Computed values

Q: What does PBEsol give for the (11-20) surface of AlGa2As3 [P3m1, trigonal] (t_film = 8.0 Å)?
A: The surface energy is 0.71 J/m2.

Q: What does PBEsol give for the (11-20) surface of LuYO3 [P3m1, trigonal] (t_film = 7.2 Å)?
A: The surface energy is 1.56 J/m2.

Q: What does SevenNet-l3i5 (machine-learned potential) give for the (010) surface of orthorhombic NiGe (t_film = 3.4 Å)?
A: The surface energy is 0.76 J/m2.

Task: estimate the PBEsol result for the (11-20) surface of YLaO3 [P-3m1, trigonal] (t_film = 3.8 Å).
Answer: surface energy 1.03 J/m2

Task: estimate the MACE-MPA-0 (machine-learned potential) result for the (100) surface of Al2CuCoRu2 [Cmmm, orthorhombic] (t_film = 6.2 Å).
Answer: surface energy 2.20 J/m2

Task: estimate the MS2 result for the (110) surface of Li2CsCl3 [Cmcm, orthorhombic] (t_film = 21.9 Å) (remark: doubtful: it includes the strain energy of another functional's geometry).
Answer: surface energy 0.09 J/m2

Task: estimate the LDA result for the (11-20) surface of SbTiO3 [R3m] (5.6 Å film) (remark: doubtful: it includes the strain energy of another functional's geometry).
Answer: surface energy 0.39 J/m2

Task: estimate the PBEsol+D3 result for the (11-20) surface of MgGeN2 [P3m1, trigonal] (t_film = 11.2 Å).
Answer: surface energy 1.49 J/m2

Q: What does MACE-MPA-0 (machine-learned potential) give for the (110) surface of NiPtSi2 [P4mm, tetragonal] (t_film = 9.2 Å)?
A: The surface energy is 0.91 J/m2.

Task: estimate the LDA result for the (110) surface of AuIn2 [Fm-3m] (6.9 Å film) (remark: doubtful: it includes the strain energy of another functional's geometry).
Answer: surface energy 0.91 J/m2

Task: estimate the r2SCAN result for the (10-10) surface of GaZnAu [P-62m, hexagonal] (t_film = 6.3 Å).
Answer: surface energy 0.86 J/m2

Task: estimate the PBEsol result for the (001) surface of FeMoP [Pnma, orthorhombic] (t_film = 13.3 Å) (remark: doubtful).
Answer: surface energy 3.13 J/m2

Task: estimate the SevenNet-l3i5 (machine-learned potential) result for the (111) surface of fluorite-type CoSi2 [Fm-3m, cubic] (t_film = 9.2 Å).
Answer: surface energy 1.35 J/m2

Q: What does PW91 give for the (100) surface of KAuCl4 [I4/mcm] (10.6 Å film) (remark: doubtful: it includes the strain energy of another functional's geometry)?
A: The surface energy is 0.07 J/m2.

Q: What does PBE give for the (110) surface of rock-salt CsI (t_film = 13.9 Å)?
A: The surface energy is 0.14 J/m2.

Task: estimate the SCAN result for the (110) surface of AlN [Fm-3m, cubic] (t_film = 5.7 Å) (remark: doubtful: it includes the strain energy of another functional's geometry).
Answer: surface energy 3.40 J/m2

Task: estimate the PET-OMAD-S (machine-learned potential) result for the (001) surface of B1 AlAs (t_film = 10.5 Å).
Answer: surface energy 0.44 J/m2

Q: What does PET-OMat-S (machine-learned potential) give for the (100) surface of Cd4ZnTe5 [Imm2] (6.9 Å film)?
A: The surface energy is 0.21 J/m2.

Task: estimate the r2SCAN result for the (11-20) surface of Si2CGe [P3m1, trigonal] (t_film = 3.5 Å).
Answer: surface energy 0.41 J/m2

Task: estimate the PW91 result for the (001) surface of B1 ScN (t_film = 11.3 Å) (remark: doubtful: it includes the strain energy of another functional's geometry).
Answer: surface energy 1.28 J/m2

Task: estimate the PBEsol result for the (010) surface of AlTi [C2/m, monoclinic] (t_film = 13.2 Å).
Answer: surface energy 2.04 J/m2

Q: What does PBEsol give for the (11-20) surface of MnNiSeTe [P3m1] (7.8 Å film) (remark: doubtful: it includes the strain energy of another functional's geometry)?
A: The surface energy is 0.56 J/m2.

Task: estimate the PBEsol result for the (10-11) surface of CuNi2Co2 [R-3m, rhombohedral] (t_film = 6.4 Å).
Answer: surface energy 2.68 J/m2

Task: estimate the PET-OMAD-S (machine-learned potential) result for the (10-10) surface of AuCuGe2 [P-3m1] (6.9 Å film).
Answer: surface energy 0.78 J/m2

Task: estimate the MACE-MPA-0 (machine-learned potential) result for the (001) surface of ScGaO3 [C2/m, monoclinic] (t_film = 11.7 Å).
Answer: surface energy 1.44 J/m2

Q: What does PBE give for the (0001) surface of La3Sc [P63/mmc] (8.5 Å film) (remark: doubtful: it includes the strain energy of another functional's geometry)?
A: The surface energy is 0.82 J/m2.

Task: estimate the PBE+D3 result for the (110) surface of chalcopyrite InAgSe2 (t_film = 6.4 Å) (remark: doubtful: it includes the strain energy of another functional's geometry).
Answer: surface energy 0.52 J/m2

Q: What does r2SCAN give for the (0001) surface of Hg3Li [P6_3/mmc, hexagonal] (t_film = 4.8 Å)?
A: The surface energy is 0.44 J/m2.

Task: estimate the rSCAN result for the (110) surface of chalcopyrite AlAgSe2 (t_film = 10.4 Å) (remark: doubtful: it includes the strain energy of another functional's geometry).
Answer: surface energy 0.41 J/m2

Task: estimate the LDA result for the (100) surface of InSc2YN4 [I4/mmm, tetragonal] (t_film = 7.0 Å) (remark: doubtful: it includes the strain energy of another functional's geometry).
Answer: surface energy 1.28 J/m2

Q: What does rev-vdW-DF2 give for the (110) surface of ordered Hf0.5Ti0.5Si2 [F222, orthorhombic] (t_film = 8.5 Å) (remark: doubtful: it includes the strain energy of another functional's geometry)?
A: The surface energy is 2.35 J/m2.

Task: estimate the r2SCAN result for the (111) surface of HgPt3 [Pm-3m, cubic] (t_film = 11.6 Å).
Answer: surface energy 1.13 J/m2